[PBE (five facets)] L1_2 phase of Rh3Ta with Ta richness equal to 0.45: mean specific surface energy = 2.47 J/m², spread in electron work function (EWF) = 261 meV, average surface stress τ_avg = 1.55 N/m
[r2SCAN] hexagonal GdNiAl [P-62m, hexagonal], interstitial H (H_i): binding energy for single-H insertion = 0.60 eV, relaxation volume of one H interstitial = 4.0 Å3, net cell magnetic moment change ΔM for one added H atom = -0.08 μ_B